Computed values

## bismuth(III) telluride (Bi2Te3) (P-3m1, #164), biaxially strained by -1% in the (0001) plane
rev-vdW-DF2 results
direction-averaged hole mass mh (harmonic mean): 0.221 m_0
strain-induced change in total energy: 1.740 meV/atom
mean in-plane normal stress in the tension-positive convention: -0.632 GPa
experimental value: unstrained Bi2Te3 (R-3m): hole mass 0.21 m_e (300 K)

## Sn2CaSe3 (P-3m1, #164)
r²SCAN results
direction-averaged hole mass mh (harmonic mean): 0.172 m_0
median ħω of optical transitions: 3.274 eV

## BaPb2Te3 (P-3m1)
GGA-PBEsol results
direction-averaged hole mass mh (harmonic mean): 0.337 m_0

## In2CN2O2 (P63/mmc)
HSE results
remark: doubtful
direction-averaged hole mass mh (harmonic mean): 1.372 m_0